Computed values

formula  space group  case  method  remark  result
amorphous InGaZnO4  -  reaction In-O + NH3 → In-NH2 + H-O of one molecule with one In-O bond, at one 2.14 Å bond picked as typical, with the attacked In bonded to 6 O, and the leaving O to 1 Ga and 2 In at angles of 120° and 131° to the bond, with the molecule beside it, before it reacts  r2SCAN+rVV10  a learned potential made the glass; other bonds change too  distance from the attacked In to the leaving O 2.87 Å; distance from the attacked In to the molecule's N 2.25 Å; distance from the molecule's N to the transferred H 1.01 Å; distance from the leaving O to the transferred H 2.63 Å
Sb in place of one Ta atom 3.3 Å below the N-terminated ε-TaN(10-11) surface  -  -  r2SCAN+rVV10 on rescaled rev-vdW-DF2 geometries  the same calculation in rev-vdW-DF2 missed its lab check on pure metals  substitution energy (Sb taken from gaseous SbH3 minus 3/2 H2, Ta returned to solid Ta) 3.74 eV
α-cristobalite SiO2(101) with 4.9 single silanols per nm²  -  band of the antisymmetric C-H stretch of CH3 bonded to Si (6 modes per cell) at the reacting site before the step O-SiMe3* + SiH2Cl2 → O-SiH2Cl* + SiMe3Cl (earlier: SiMe3(NMe2) binds at O-H and loses NMe2 as HNMe2), 1.6 nm² cell  r2SCAN+rVV10  -  mean length of the stretching bonds 1.095 Å; Cartesian force constant between the bond's two atoms (along the bond) 30.0 eV/Å²
adsorbed layer of AlF on Al-terminated Ni2Al3(10-11)  -  1.21 nm² cell  rev-vdW-DF2  not checked against measurements  mean adsorption energy per adsorbate (negative if bound) (0.8 per nm²) -2.02 eV; mean adsorption energy per adsorbate (negative if bound) (8.3 per nm²) -2.00 eV; mean adsorption energy per adsorbate (negative if bound) (10.8 per nm²) -1.94 eV; mean adsorption energy per adsorbate (negative if bound) (11.6 per nm²) -1.90 eV; mean adsorption energy per adsorbate (negative if bound) (12.4 per nm²) -1.83 eV
rutile titanium(IV) oxide  P42/mnm, tetragonal  substitutional Re impurity at the Ti site (Re_Ti), net spin 0 μB at charge +3 and 1 μB at charge +2  HSE06  depends on the cell's size  mass-weighted displacement ΔQ between the charge states (+3/+2) 1.76 amu^½ Å; largest displacement of an atom between the charge states (+3/+2) 0.11 Å
a shorted capacitor of tetragonal (P4mm) BaTiO3 (001) between Pt(001) electrodes  -  17 cation planes thick, ending in BaO, fcc Pt strained to fit the film, abrupt single-domain model, with Pb in place of all the outermost cations at its top interface  RPBE on r2SCAN+rVV10 geometries  not checked against measurements; such voltages were far off in lab checks, mostly with the wrong sign  built-in voltage (top electron barrier minus bottom, at zero displacement field) -0.17 V
fluorinated α-phase Al2O3(0001) with 10.2 F per square nanometre  -  reaction Al* + 3 F* + Hdmae(g) → Al vacancy + AlF2(dmae)(g) + HF(g) (dmae = 2-dimethylaminoethoxide) at a top Al atom (originally bonded to 3 F and 3 O), in a rebuilt form of the surface, 1.37 nm² cell  ωB97M-V//r2SCAN+rVV10  r2SCAN+rVV10 missed its lab check on which materials etch; the surface has many rebuilt forms, and lower ones may exist  overall reaction energy per atom removed 3.76 eV
amorphous indium zinc oxide with an atomic In:Zn ratio of 5:1  -  O atom (of a hydroxyl; neighbours Zn at 1.91 Å (which has 5 O), In at 2.10 Å (5 O); H at 1.005 Å; 1.0 Å from the defect) at interstitial H (charge -1; as a hydroxyl; nearest metals Zn at 2.3 Å, Zn at 2.6 Å, In at 2.7 Å, In at 2.7 Å and In at 3.0 Å)  LAK on r2SCAN geometries  such values missed their lab check; a learned potential made the glass; it may ionize in a larger cell; metals trap two of the electrons, and in HSE06 such forms are almost never as stable as charge +1; includes a lasting rearrangement of the glass; the sign means little, as η is near 1  quadrupole coupling C_Q of ¹⁷O -4.96 MHz; field-gradient asymmetry η 0.77
hydroxylated monoclinic HfO2(-111) with terminal and bridging OH densities of 2.3 and 2.3 nm⁻² respectively  -  band of the umbrella of CH3 bonded to C (mixed with the bend of CH bonded to two C and Ru; C-C stretch of CH bonded to two C and Ru; one mode per cell) at the reacting site after the step O-H* + Ru(EtCp)(dmpd) → O-Ru(EtCp)* + Hdmpd (dmpd = 2,4-dimethylpentadienyl), 1.3 nm² cell  rev-vdW-DF2  such values missed their lab check in r2SCAN+rVV10; the product may have lower forms  harmonic wavenumber 1353 cm-1
diamond-structure Si (Fd-3m) in which Mg replaces 1.56% of the atoms (N_Mg = 7.7×10²⁰ cm⁻³)  -  periodic array of neutral dopants, at the undoped r2SCAN lattice, no spin-orbit coupling  LAK on r2SCAN geometries  not checked against measurements; its carriers are neither clearly free nor bound; the valence band edge is ill-defined  calculated mean energy of the minority-spin impurity band in the gap (above the valence band edge) 0.40 eV; calculated bottom of the minority-spin impurity band in the gap (above the valence band edge) 0.28 eV; calculated top of the minority-spin impurity band in the gap (above the valence band edge) 0.56 eV; filling of the minority-spin impurity band in the gap 5 %; share on Mg of the minority-spin impurity band in the gap 6 %; share on Mg's neighbors of the minority-spin impurity band in the gap 38 %
N vacancy close to the Si3N4/GaN interface for the two polar orientations of GaN  -  3.7 Å into the amorphous Si3N4 from interface 2, the N face, (000-1), of GaN against Si3N4, at a site bonded to 3 Si  HISS  one site in one model; includes a wider rearrangement of the stack; the carrier is trapped on other atoms nearby; not converged with the cell's size; the same calculation in HSE06 missed its lab check  effective correlation energy U (charge +1) -0.76 eV; effective correlation energy U (charge 0) 0.99 eV
single layer of NbOI2-type TaOF2  -  relaxed from a polar start  LDA  not checked against measurements; rough, as the gap is nearly or fully closed; it has no polar well  thickness between its outer atomic planes 3.14 Å; metal dimerization (long minus short metal-metal distance across the halogen bridges) 0.485 Å
reaction Rh(CH2CHCHCH2)(Cp)* → Rh(CH2CHCHCH2)* + (Cp)* on Rh(111) precovered with 1.9 (Cp) per nm²  -  1.57 nm² cell  harmonic transition-state theory on RPBE//rev-vdW-DF2  an adsorbate's ring lies on the surface, and has nearly left its metal; an adsorbed state may be short-lived; no saddle, as the path falls straight to the products; may be too fast, as any rise to the separated fragments isn't counted; the reactant is unbound in this method, so this means little  log10 of the forward rate constant in s⁻¹ (200 °C) 13.0; log10 of the forward rate constant in s⁻¹ (300 °C) 13.1; log10 of the forward rate constant in s⁻¹ (400 °C) 13.1
Ir(CO)3 adsorbed on Ir(100)  -  -  rev-vdW-DF2  -  shortest bond from adsorbate Ir to surface Ir 2.63 Å; shortest bond from adsorbate C to surface Ir 2.02 Å; longest Ir-C bond length within the adsorbate 2.06 Å; longest C-O bond length within the adsorbate 1.18 Å
monoclinic HfO2(001) on amorphous SiO2  -  Hf atom (bonded to 7 O at 2.00 to 2.80 Å; 4.0 Å from the defect's centre; 1.5 Å into the monoclinic HfO2 from the interface) at an O vacancy with added N (charge +3; 0.6 Å into the amorphous SiO2 from the interface) in a stack  HSE06 ΔSCF  atoms' shifts narrowly missed their lab check; one small model of the interface; includes a wider rearrangement of the stack; atoms move off their sites; the atoms were relaxed in a higher electronic state; the frozen core made Hf's shifts 21% too large in test molecules  core-level Hf 4f binding-energy shift (relative to the same atom without the defect) 0.94 eV
rearranged amorphous Si3N4 with NH2 and NH groups  -  one impact of a neutral 35 eV Ar atom, incident along the normal, on a line that passes 1.12 Å from N 4.2 Å below the top and 0.41 Å from Si 5.2 Å below the top, slab at 0 K, depths below the host's highest atom, negative above it  r2SCAN molecular dynamics  one trajectory, not a mean; a learned potential made the glass  distance from the projectile to its nearest atom (at 256.9 fs) 3.09 Å
fluorinated wurtzite ZnO(10-10) with 11.9 F/nm²  -  ligand transfer F* + PCl3 → Cl* + PFCl2, which hands Cl to a top Zn atom (originally bonded to 4 F and 1 O), 1.34 nm² cell  r2SCAN+rVV10  the product has a lower form; the surface is metastable, as it has a lower form  zero-point correction to the reaction energy (from the separated reactants to the separated products) 0.02 eV
rock salt lead monoselenide  -  C interstitial (C_i), with the pure elements as reservoirs  rev-vdW-DF2 with HSE06 band edges  a lower state may be missing; not checked against measurements  formation energy with Fermi level in mid gap 4.68 eV; most stable charge with Fermi level in mid gap 0.00 e
the intermediate in the aqueous cleavage of the Si-O bond of Si(OH)3-OPO(OH)2 (a cluster model of phosphosilicate glass) by OH⁻ with N(CH3)4⁺  -  3 further explicit waters, etchant at 1 mol/L, its parts already together, associative path; at this point: adduct  B3LYP-D4/C-PCM  -  Si-O distance (bond to the leaving group) 1.825 Å
ferroelectric o-phase (Pca21) Hf0.5Zr0.5O2 (001) layer between two grounded Ti-terminated TiN (111) contacts  -  8 cation planes thick, ordered alloy, rock-salt TiN strained to fit the film, abrupt single-domain model, polarization counted from cubic fluorite, polarized from bottom to top, with one added H atom between cation planes 3 and 4 from the bottom, one per 79 Å², neutral cell, planes counted from the interface that the polarization points away from  r2SCAN+rVV10  not checked against measurements; the film became distorted at an interface  mean cation Bader charge in cation plane 7 2.53 e; mean cation Bader charge in cation plane 8 1.95 e
H2O adsorbed at Ru(10-15) with 1.2 nm⁻² of pre-adsorbed chd  -  1.69 nm² cell, chd: 1,3-cyclohexadiene  rev-vdW-DF2  -  net Bader charge on the adsorbate -0.02 e; work function change on adsorption 0.02 eV; highest harmonic wavenumber of the adsorbate 3420 cm-1
Cu(CH3N(CH3)CH2C(CH3)O) adsorbed on Al/Cu-terminated η2-CuAl(001) (axes b < c < a)  -  -  rev-vdW-DF2  -  Cu-N bond length within the adsorbate 2.02 Å; longest C-N bond length within the adsorbate 1.50 Å
adsorbate-free Pt(111)  -  F atom (bonded to Pt of the surface; one of 2 alike) of reacted XeF2 (split into Xe (on Pt) and 2 × F (on Pt)), coverage 0.94 per nm²  r2SCAN ΔSCF on r2SCAN+rVV10 geometries  not checked against measurements; other products may be lower  core-level F 1s binding-energy shift (relative to F bonded to Xe in gaseous XeF2, after adding the adsorbate-free surface's work function) -4.15 eV; initial-state part of the F 1s shift (relative to F bonded to Xe in gaseous XeF2, after adding the adsorbate-free surface's work function) -0.90 eV; final-state (screening) part of the F 1s shift (relative to F bonded to Xe in gaseous XeF2, after adding the adsorbate-free surface's work function) -3.25 eV
amorphous gallium zinc oxide with an atomic Ga:Zn ratio of 1:1  -  O atom (bonded to 1 Ga and 2 Zn; 3.78 Å from the defect) at an O vacancy (charge +2; the missing O was bonded to 3 Ga; nearest metals Ga at 1.8 Å, Ga at 2.2 Å, Ga at 2.5 Å, Zn at 2.9 Å and Zn at 3.8 Å)  LAK on r2SCAN geometries  such values missed their lab check; a learned potential made the glass; includes a lasting rearrangement of the glass  quadrupole coupling C_Q of ¹⁷O 5.43 MHz